[r2SCAN+rVV10] non-crystalline La₂O₃, reaction La-O + NH3 → La-NH2 + H-O of one molecule with one La-O bond, at one 2.55 Å bond picked for a low transition state, with the attacked La bonded to 6 O, and the leaving O to 4 La at angles of 89°, 94° and 122° to the bond, with the molecule beside it, before it reacts (remark: a learned potential made the glass; other bonds change too): distance between the attacked La and the leaving O = 2.38 angstrom, internuclear distance r between the attacked lanthanum and the nitrogen of the attacking molecule = 3.18 angstrom, separation between the incoming molecule's N and the transferred H = 1.06 angstrom, separation between the departing oxygen and the hydrogen being transferred = 1.70 angstrom
[r2SCAN+rVV10] amorphous La2Si2O7, reaction La-O + HCl → La-Cl + H-O of one molecule with one La-O bond, at one 2.51 Å bond picked as typical, with the attacked La bonded to 7 O, and the leaving O to 1 Si and 2 La at angles of 97° and 136° to the bond, in the product (remark: a learned potential made the glass; other bonds change too; the molecule falls apart with no barrier; the attacked bond doesn't fully break): distance between the attacked La and the leaving O = 2.85 angstrom, internuclear distance r between the attacked lanthanum and the chlorine of the attacking molecule = 2.98 angstrom, separation between the incoming molecule's Cl and the transferred H = 1.85 angstrom, separation between the departing oxygen and the hydrogen being transferred = 1.00 angstrom